{"formula": "α-aluminium oxide", "case": "substitutional C on the O site, charge +1, spin 1/2, about C1 symmetry, nucleus: O with 4 Al at 1.84 to 2.17 Å, 2.51 Å from the atom with the most spin", "xc": "PBEsol on HSE06 geometries", "remark": "this charge is never the stable one", "¹⁷O isotropic hyperfine coupling constant [MHz]": -25.6, "uniaxial hyperfine constant b of the oxygen-17 nucleus (A∥ = a + 2b) [MHz]": -10.2, "eQV_zz/h at the ¹⁷O nucleus [MHz]": 2.03, "integrated spin magnetization in the atom's Voronoi volume [electrons]": 0.065}
{"formula": "O-covered Ir(111) (0.25 ML, fcc sites, 2×2)", "case": "intact adsorbed AlMe2Cl, surface coverage 0.98 nm⁻²", "xc": "r²SCAN on r²SCAN+rVV10 geometries", "remark": "at best metastable, as a reacted form is lower", "work function after adsorption [eV]": 5.65}